DFT results

NbTaS3Te [#156], on the lattice of NbVS3Te / r2SCAN+D3(BJ) / lowest zone-center optical phonon frequency (negative if imaginary): 24.75 1/cm
A15 V3Pd / r²SCAN / lowest zone-center optical phonon frequency (negative if imaginary): 90.63 1/cm